[r2SCAN (on a learned potential's structures, which DFT didn't relax again where its forces were small, with any size correction from that potential's own relaxations)] O6Si2Ti (Pbcn), ion: Cu, by: interstitial, directions: 1: copper interstitial migration energy along the most favorable pathway = 1.68 eV
[r2SCAN] ordered Mn2Sn0.5Ge0.5 (P4/nmm): modulus of elasticity in shear = 36 GPa, Young's modulus E = 93 GPa